Benchmark for Ni3V2O8 (Cmce)

Curie-Weiss temperature
- experiment: -30 K (kagomé staircase)
- calculated, r2SCAN+U: 2.7 K